DFT results

r²SCAN run on La₆NiAl₂ (P6̄2m, #189) finished: plasma frequency = 2.30 eV, rms Fermi velocity = 2.68 ×10⁵ m/s, resistivity times mean free path = 26.5 ×10⁻¹⁶ Ω m², lowest plasma frequency = 1.85 eV, highest plasma frequency = 3.01 eV, resistivity times mean free path along best axis = 16.5 ×10⁻¹⁶ Ω m²
HSE06 run on BaMg₂Cl₆ (P3̄1m, #162) finished: theoretical least direct gap = 7.00 eV, theoretical band gap with spin-orbit coupling = 6.95 eV
r²SCAN run on Rh₂AgSn₂ (P4/mbm, #127) finished: bulk modulus = 149 GPa
r2SCAN+rVV10 run on ordered CsMg₀.₅Cd₀.₅P (P4̄m2, #115) finished: theoretical band gap = 1.12 eV
r²SCAN run on NbVNiPt (Pmmm) finished: plasma frequency = 5.77 eV, rms Fermi velocity = 5.10 ×10⁵ m/s, resistivity times mean free path = 8.19 ×10⁻¹⁶ Ω m², lowest plasma frequency = 5.69 eV, highest plasma frequency = 5.89 eV, resistivity times mean free path along best axis = 7.67 ×10⁻¹⁶ Ω m²
r2SCAN+rVV10 run on Zn3MnCr8Te16 (R3m) finished: mean Bader basin volume (Zn) = 17.3 Å³, mean Bader basin volume (Mn) = 16.9 Å³, mean Bader basin volume (Cr) = 12.2 Å³, mean Bader basin volume (Te) = 35.6 Å³
r2SCAN + spin-orbit coupling run on KBaSeBr (P4/mmm, #123) finished: valence spin splitting = 0.00 meV, valence spin splitting coefficient α = 0.00 eV Å, conduction spin splitting = 0.00 meV, conduction spin splitting coefficient α = 0.00 eV Å
r2SCAN + spin-orbit coupling run on Y₃Fe₄Si₄ (I4̄3m, #217) finished: orbital moments (spins along a, Y) = -0.002 μB, orbital moments (spins along a, Fe) = 0.064 μB
r2SCAN+U run on CuPdO₂ (Pmmm, #47) finished: field gradient Vzz (Cu) = 2.11 ×10²¹ V/m², field gradient's asymmetry (Cu) = 0.69, quadrupole coupling size (Cu) = 11.2 MHz, highest NQR line (Cu) = 6.03 MHz, field gradient Vzz (O) = -2.23 ×10²¹ V/m², field gradient's asymmetry (O) = 0.06
r2SCAN+rVV10 run on SbAs (antimony arsenide) (R3m, #160) finished: absorption of a small sphere in water (400 to 700 nm) = 7.2 μm²/μm³, absorption of a small sphere in water (700 to 1350 nm) = 2.5 μm²/μm³
r²SCAN run on AcGa(PO4)2 (P-3) finished: hole mass (in the ab plane) = 2.2 m_e, hole mass (along c) = 1.9 m_e
r²SCAN run on SrCa₂AuN (P4/mmm, #123) finished: permittivity at 633 nm (ε1) = 0.74, permittivity at 633 nm (ε2) = 3.1
r²SCAN run on Sc₃Au₉Zn₂ (Immm, #71) finished: unscreened plasma energy of free electrons = 4.20 eV, least unscreened plasma energy over polarisations = 3.70 eV, lowest plasmon = 11.04 eV, plasmonic quality −ε1/ε2 at 633 nm = 0.62, sunlight absorbed by an opaque piece = 34 %, daylight through a 10 nm film = 34 %
r²SCAN run on Nb5O9 (P-1) finished: elastic constant (C11) = 223 GPa, elastic constant (C12) = 147 GPa, elastic constant (C13) = 151 GPa, elastic constant (C22) = 317 GPa, elastic constant (C23) = 151 GPa, elastic constant (C33) = 349 GPa
r2SCAN+rVV10 run on C₂₈H₂₄CoN₄O₁₀ (P1̄, #2) finished: mean electron mass = 4.60 m_e
r²SCAN run on CoNi₂Ga₄ (I4/mmm, #139) finished: unscreened plasma energy of free electrons = 6.22 eV, least unscreened plasma energy over polarisations = 5.95 eV, lowest plasmon = 15.36 eV, sunlight absorbed by an opaque piece = 41 %, daylight through a 10 nm film = 31 %, width of hyperbolic range = 0.00 eV
r²SCAN run on CaHfTiIr2 (I-4m2) finished: elastic constant (C11) = 155 GPa, elastic constant (C12) = 128 GPa, elastic constant (C13) = 105 GPa, elastic constant (C33) = 211 GPa, elastic constant (C44) = 32.2 GPa, elastic constant (C66) = 53.4 GPa
r²SCAN run on Cs₂LiYBr₆ (CLYB) (Fm3̄m, #225) finished: r2SCAN gap without the coupling = 4.55 eV; vs experimental value: band gap 5.7 eV
r2SCAN+rVV10 run on Ag3SbSe4 (Pmn21) finished: hydrostatic bulk modulus = 34.5 GPa
r²SCAN run on Zr6IrPt (I4/mmm) finished: nearest neighbours (Zr–Ir) = 2.86 Å, nearest neighbours (Zr–Pt) = 2.86 Å, nearest neighbours (Zr–Zr) = 3.12 Å
r²SCAN run on La₅RuGa₂ (Pbam, #55) finished: unscreened plasma energy of free electrons = 2.12 eV, least unscreened plasma energy over polarisations = 2.06 eV, lowest plasmon = 11.76 eV, plasmonic quality −ε1/ε2 at 633 nm = 0.06, sunlight absorbed by an opaque piece = 42 %, daylight through a 10 nm film = 22 %
HSE06 run on Li2Ba2TcO6 (R-3m) finished: theoretical band gap = 1.37 eV
r²SCAN run on NiIr (C2/m, #12) finished: log moment slope with log volume = 4.59, hydrostatic bulk modulus = 270 GPa
r²SCAN run on Cu₂HgSiTe₂S₂ (C2, #5) finished: gap slope with pressure = 42.4 meV/GPa, theoretical gap slope with log volume = -2.69 eV, theoretical least direct gap slope with log volume = -2.69 eV, hydrostatic bulk modulus = 63.4 GPa